Calculated properties

r²SCAN ΔSCF on r²SCAN+rVV10 geometries run on bare, unpassivated amorphous InGaZnO₄, C atom (bonded to 2 H and C, and to Zn of the surface) of intact adsorbed GaEt3, at a coverage of 0.86/nm² (remark: its lab check passed, but had no case like this; one small patch, and a learned potential made the glass; partly dissociated, with a bond stretched by over 18%; at best metastable, as a reacted form is lower) finished: BE(C 1s) relative to E_vac of the surface prior to adsorption (single-line experimental calibration) = 289.98 eV